Calculated properties

compound & functional & remark & energy change on dissociation at 0 K [eV] \\
\hline
gas-phase dissociation Al(tBu)2⁻ → Al(tBu) + tBu⁻ & ωB97M-V//ωB97X-D3(BJ) & not checked against measurements & 2.52 \\